Zinc incorporated on the copper sublattice in θ-Ga2Cu (P4/mmm) (1 of 8 replaced) was studied in DFT-PBEsol (remark: doubtful), where its energy of substitution equals 0.47 eV.
P substituting for Ge (next to 1 Ge, 1 Si and 2 Sn) in Sn2SiGe2 (Cm) (12.5% P) was studied in DFT-HSE06, where its mean density of states in a window of roughly ±0.4 eV centred on EF equals 0.217 states/eV per atom.
A film, in (100) orientation, of In4Cu2Au (thickness ≈ 11 Å, indices referred to the ordered cell, Sn substituted for the outermost In) was studied in DFT-PBEsol, where its theoretical bandgap energy equals 0.00 eV.
Within PBEsol+D3(BJ)-ATM, S substituting for O (next to 2 Sc and 1 W) in Sc2WBiO8 (Cmmm) (1 in 16) is found to have an energy of substitution of 3.52 eV.
Within DFT-r2SCAN, Cr2Ba3S6 (R-3c) (remark: not the ground state) is found to have a maximum site-projected spin moment of 2.991 Bohr magnetons.
Within DFT-PBEsol, GaB3P4 (Amm2) is found to have an average volume per atom of 14.3 Å³ per atom.
Within DFT-HSE06, neutral antisite germanium on the palladium sublattice in RhPdSrGe2 (I-4m2) (25-atom supercell) is found to have a mean density of states in a window of roughly ±0.4 eV centred on EF of 0.421 states/eV per atom.
Sn3TiZr4O16 (Pmm2) was studied in DFT-PBEsol, where its average volume per atom equals 12.2 Å³ per atom.
Within HSE12s, the Sc2S2Se (100) surface (Immm) (14.9 Å thick film) is found to have a theoretical min. direct gap of 2.094 eV.
Within SG4, neutral boron in an interstitial position in Pd3LaS4 (Pm-3n) (32-atom cell, chemical potentials of the pure elements) is found to have a formation energy of 1.94 eV.
Within HSE06@PBE, the (110) surface of Zn2CdS3 (Cmc21) (5.8 Å film) is found to have an EA of 3.41 eV.
Within DFT-HSE06, the (001) surface of TaMo (Pmmm) (11.4 Å film) is found to have a work function φ of 4.89 eV.
Neutral antisite nickel on the aluminum sublattice (site 4 of 6) in Al6AgNiTi4 (Imm2) (24-atom cell, chemical potentials of the pure elements) was studied in DFT (LDA) (remark: doubtful: it includes the strain energy of another functional's geometry), where its formation energy equals 0.45 eV.
Cu2P (P4/nmm) was studied in DFT-PBEsol, where its mean density of states in a window of roughly ±0.2 eV centred on EF equals 0.316 states/eV per atom.
Tantalum incorporated on the zinc sublattice in hexagonal ZnS (1 of 18 replaced) was studied in AM05 (remark: doubtful: it includes the strain energy of another functional's geometry), where its energy of substitution equals 3.63 eV.
Neutral lithium in an interstitial position in SnGe5 (P63mc) (48-atom supercell) was studied in DFT-PBEsol, where its theoretical HOMO-LUMO energy gap ΔEHL equals 0.000 eV.
Within DFT-r2SCAN, the MoW4Nb (100) surface (C2/m) (7.8 Å thick film) is found to have a work function φ of 4.38 eV.
Within DFT-PBEsol, rock-salt CoO (Fm-3m) (remark: doubtful) is found to have a net magnetization of 1.33 Bohr magnetons per atom.
Within DFT-PBEsol, a neutral Pt vacancy (next to 2 Au and 10 Pt) in Pt8Au (I4/mmm) (27-atom cell) is found to have a mean density of states in a window of roughly ±0.4 eV centred on EF of 1.408 states/eV per atom.
Tin incorporated on the indium sublattice (4-fold site) in In3Pd2Sr2 (C2/m) (1 of 12 replaced) was studied in DFT-r2SCAN, where its lattice parameter a equals 11.16 Å, its lattice constant b equals 4.496 Å, its lattice parameter c equals 7.905 Å, its mean dopant-site bond length (CN = 4) equals 2.756 Å and its relative change in volume per atom equals -0.222 %.
Within rVV10, the SnInZn2Ba (100) surface (P4/nmm) (9.3 Å thick film) (remark: doubtful) is found to have a mean density of states in a window of roughly ±0.2 eV centred on EF of 0.430 states/eV per atom.
Within PBEsol+DMFT, the VNiO4 (001) surface (C2/m) (6.0 Å thick film) is found to have a largest persistent d-electron local moment in the paramagnet of 1.054 Bohr magnetons and a largest equal-time local magnetic moment of any d shell of 1.419 Bohr magnetons.
the Nb2ScB4 (010) surface (Immm) (5.0 Å thick film) was studied in r2SCAN+rVV10, where its theoretical bandgap energy equals 0.00 eV.
Within DFT-PBEsol, InIr2W (P4/mmm) is found to have an average volume per atom of 15.6 Å³ per atom.